{"formula": "Y2Ge3O9", "sg": "P63/mcm", "xc": "HSE06", "total magnetic moment per atom [Bohr magnetons per atom]": 0.00}
{"formula": "stannite-type GaZn₂CuSe₄", "xc": "a calculation of effective masses (r²SCAN on HSE06's structure, without spin-orbit coupling)", "energy separation between the CBM and the opposite-spin conduction band edge [eV]": 0.00, "energy separation to the next conduction band at the CBM [eV]": 1.59, "minimum splitting between the top two valence bands near the VBM [eV]": 0.00, "hole effective mass in the lightest direction [m_0]": 0.76, "hole effective mass in the heaviest direction [m_0]": 0.92, "splitting between the spin-up and spin-down valence band maxima [eV]": 0.00}
{"formula": "molybdenum nitride Mo₄N₃", "sg": "Imm2, No. 44", "case": "Os as a dilute alloying solute", "xc": "r2SCAN", "E_sol(Os) [eV]": 1.62, "solution energy of Os referenced to its chemical potential at saturation [eV]": 1.69, "volume change per Os solute atom [Å^3]": -0.1}
{"formula": "magnesium mercury cadmium telluride MgHg₂Cd₂Te₅", "sg": "I-4m2, No. 119", "xc": "r²SCANh", "total magnetic moment per atom [Bohr magnetons per atom]": 0.00}
{"formula": "9R perovskite BaSiO₃", "case": "C at an interstitial site", "xc": "the study of a defect (r²SCAN, against HSE06's band edges)", "defect formation energy E_f (EF at midgap, most favorable chemical potentials) [eV]": 4.39}
{"formula": "Co₂AlSn intermetallic", "sg": "Fm-3m, No. 225", "xc": "r2SCAN", "mass per unit volume [g/cc]": 8.27, "formation energy with respect to competing phases [meV/atom]": 142, "cohesion energy [eV/atom]": 4.20, "N(EF) [per eV per atom]": 0.28}
{"formula": "Cs2LiGaP2", "sg": "Ibam", "xc": "r²SCAN+rVV10", "formation enthalpy [eV/atom]": -0.68}
{"formula": "strontium beryllium oxide SrBe₃O₄", "sg": "P-62c, No. 190", "case": "(10-10) face", "xc": "the study of adsorption in HSE06+D4 (starting from r²SCAN's structures)", "E_ads of NH₃ (HSE06+D4) [eV]": -0.97}
{"formula": "indium niobium oxide InNb₃O₉", "sg": "P2₁, No. 4", "xc": "r2SCAN", "optical dielectric constant calculated with r2SCAN": 5.41}
{"formula": "Bi₇Lu₈SiO₃₂", "sg": "C2, No. 5", "xc": "r²SCANh", "formation enthalpy [eV/atom]": -2.24}
{"formula": "AlSiS", "sg": "R-3m, No. 166", "xc": "the study of doping limits (r²SCAN+rVV10, against HSE06's band edges)", "n-type Fermi-level pinning position below the conduction band edge [eV]": -0.24, "VBM-referenced Fermi energy at the hole-doping limit [eV]": -0.73, "lesser of the p-type doping limit above EV and the n-type doping limit below EC [eV]": -0.73}
{"formula": "chromium rhodium nitride Cr₃RhN", "sg": "Pm-3m, No. 221", "xc": "PBEsol", "formation enthalpy [eV/atom]": -0.33}